| crystal | space group | case | method | remark | result |
|---|---|---|---|---|---|
| In3Al2GaP2As4 | C2 | - | WC | doubtful: it includes the strain energy of another functional's geometry | E_mix (ref. In3Ga3P2As4 and In3Al3P2As4, both P2) 2.558 meV/atom |
| tetragonal C2Sr | I4/mmm, #139 | (1 1 0) slab, 14.6 Å film | DFT-PBE | - | surface energy 0.34 J m-2 |
| ordered MoS1.5Se0.5 | P-3m1, #164 | V_{Mo}× defect (next to 6 S), 36-atom cell | DFT (LDA) | doubtful: the moment doesn't fit the electron count, so bands are partly filled on this k-mesh | calculated energy of the lowest unoccupied state relative to the highest occupied state 0.000 eV |
| cuprite-type Ag2O | - | (1 1 1) slab, 8.3 Å film | hybrid DFT (HSE06) | - | electron affinity 4.35 eV |